DFT results

formula, space group, case, functional, remark, highest phonon wavenumber at q = 0 (without LO–TO splitting) [cm⁻¹]
GaTaO₄, #216, lattice parameters set to GaVO₄ values, r²SCAN, without LO-TO splitting, 1244
CaLaZnCu, #156, -, GGA-PBEsol, without LO-TO splitting, 308
Fe₈Co₂SnGe, #139, -, r²SCAN, without LO-TO splitting, 289
NbTaV, Imma, +4.5% shear strain between [100] and [001], SevenNet-l3i5 (machine-learned potential), without LO-TO splitting, 288
Cd₃Se₂Te, #44, -, LDA, without LO-TO splitting, 194
NaBaAgHfSe4, I-4, -, GGA-PBEsol, without LO-TO splitting, 231
V₂Ni, #69, -, GGA-PBEsol, without LO-TO splitting, 293
Cd₂HgZnTe₄, #156, -, PET-OMAD-S (machine-learned potential), without LO-TO splitting, 179